{"formula": "BaSrHgP2", "sg": "Cmc21", "xc": "SevenNet-l3i5 (machine-learned potential)", "formation energy [eV per atom]": -0.87}
{"formula": "Al2PtNi", "sg": "P4/mmm, #123", "case": "at the lattice parameters of RhPtAl2", "xc": "DFT-LDA", "density of states N(E) averaged over approximately EF ± 0.2 eV [states/eV per atom]": 0.462, "mean carrier speed at the Fermi energy [10⁵ m/s]": 6.178, "largest local magnetic moment (spin contribution) [Bohr magnetons]": 0.000}
{"formula": "Ru8W", "sg": "I4/mmm, #139", "xc": "r²SCAN", "formation energy [eV per atom]": 0.10}
{"formula": "Sn2Mn", "sg": "I4/mmm, #139", "xc": "MS-B86bl", "remark": "not the ground state", "density of states N(E) averaged over approximately EF ± 0.2 eV [states/eV per atom]": 0.619, "mean carrier speed at the Fermi energy [10⁵ m/s]": 6.571, "spin polarization around the Fermi energy [%]": -33.56, "largest local magnetic moment (spin contribution) [Bohr magnetons]": 3.840, "experiment": "Sn2Mn (tetragonal, I4/mcm): ordered moment = 2.3 μB (for Mn, neutron diffraction)"}
{"formula": "MgLaIrGe2", "sg": "I-4m2", "case": "+3.6% uniaxial strain along [001], other dimensions held", "xc": "r²SCAN", "mean nearest-neighbour distance [Å]": 2.737, "minimum first-shell distance around Ge [Å]": 2.606, "longest Ge–neighbour distance in the first coordination sphere [Å]": 2.685}
{"formula": "In3B3N4P2", "sg": "Amm2", "case": "at 15 GPa", "xc": "r2SCAN+D3(BJ)", "longest N–neighbour distance in the first coordination sphere [Å]": 1.566, "dilatation ΔV/V [%]": -19.81}
{"formula": "La2Co2ZnCd", "sg": "P-3m1", "case": "on the lattice of La2Pd2ZnCd", "xc": "r²SCAN", "mean nearest-neighbour distance [Å]": 2.865, "⟨dNN⟩ (Co site, 3-fold coordination) [Å]": 2.670}
{"formula": "Ni5Si2", "sg": "C2/c, #15", "xc": "optPBE-vdW", "density of states N(E) averaged over approximately EF ± 0.4 eV [states/eV per atom]": 0.630}
{"formula": "SrGaSiH", "sg": "P3m1", "case": "-1.2% biaxial strain in the (10-10) plane", "xc": "evGW0@r2SCAN", "calculated lowest direct bandgap [eV]": 1.766}
{"formula": "A15 V3Si", "case": "+1.5% strain along the [111] axis, no transverse cell relaxation", "xc": "vdW-DF2", "density of states N(E) averaged over approximately EF ± 0.2 eV [states/eV per atom]": 1.640, "energy relative to the unstrained structure [meV per atom]": 1.819, "axial stress under uniaxial loading (tensile positive) [GPa]": 3.395}
{"formula": "SnAs4Se7", "sg": "P-3m1, #164", "case": "[11-20] axis strained uniaxially by +2.4%", "xc": "r2SCAN+rVV10", "cell parameter a [Å]": 3.845, "c [Å]": 21.94, "volumetric mass density [g/cm3]": 5.657, "mean nearest-neighbour distance [Å]": 2.691, "minimum first-shell distance around As [Å]": 2.595, "longest As–neighbour distance in the first coordination sphere [Å]": 2.861}
{"formula": "VHf2Ge2", "sg": "P4/mbm, #127", "xc": "DFT-LDA", "average volume per atom [Å³/atom]": 16.4}
{"formula": "AgTi", "sg": "Pm-3m, #221", "xc": "PET-OMat-S (machine-learned potential)", "bulk modulus K [GPa]": 105}
{"formula": "Be2Mg3Se4Te", "sg": "R3m, #160", "xc": "rMGGAC", "effective mass of electrons [mₑ]": 0.40}
{"formula": "Nb2PdTe6", "sg": "C2/m, #12", "xc": "MS-B86bl", "calculated band gap [eV]": 0.00}
{"formula": "Ni5AuPt4", "sg": "P4/mmm, #123", "case": "moments aligned ferromagnetically", "xc": "rMS-RPBEl", "density of states N(E) averaged over approximately EF ± 0.4 eV [states/eV per atom]": 1.099, "spin polarization around the Fermi energy [%]": -45.62, "largest local magnetic moment (spin contribution) [Bohr magnetons]": 0.872}
{"formula": "GaU", "sg": "Cmmm, #65", "case": "initial space group Cmmm", "xc": "GGA-PBEsol", "remark": "doubtful", "formation energy [eV per atom]": 0.10}
{"formula": "Ru2V2Ti2NbZr", "sg": "P-4m2, #115", "xc": "PBEsol+DMFT", "largest lasting magnetic moment of any d shell in the paramagnetic regime [Bohr magnetons]": 1.540, "largest instantaneous d-shell magnetic moment [Bohr magnetons]": 2.350, "mass enhancement factor": 2.321}
{"formula": "NiAs-type PtSn", "sg": "P63/mmc", "case": "+2.25% biaxial strain in the (11-20) plane, other dimensions held", "xc": "DFT-LDA", "density of states N(E) averaged over approximately EF ± 0.2 eV [states/eV per atom]": 0.437, "mean carrier speed at the Fermi energy [10⁵ m/s]": 8.399}
{"formula": "Co3Ir", "sg": "Imm2, #44", "case": "-0.8% (001) biaxial strain", "xc": "GGA-PBEsol", "cell parameter a [Å]": 2.552, "cell parameter along the b axis [Å]": 8.074, "c [Å]": 4.412, "volumetric mass density [g/cm3]": 13.48, "mean nearest-neighbour distance [Å]": 2.484, "minimum first-shell distance around Co [Å]": 2.480}
{"formula": "Mg2Sc2Co", "sg": "I4/mmm", "case": "at 8 GPa", "xc": "GGA-PBEsol", "average volume per atom [Å³/atom]": 17.5}
{"formula": "Pd2Ni2Fe7Re3", "sg": "P4mm, #99", "case": "at the lattice parameters of Mn3Fe7Ni2Pd2", "xc": "HSE", "calculated band gap [eV]": 0.00}
{"formula": "TaAu5", "sg": "P4/mmm", "xc": "EAM (force field)", "remark": "doubtful: it relaxed to a cell whose proportions differ from the given one's by over 8%; without LO-TO splitting", "ω_max(Γ) [1/cm]": 123}
{"formula": "HfTl2MgTe4", "sg": "P42/mcm, #132", "xc": "r²SCAN", "average volume per atom [Å³/atom]": 32.9}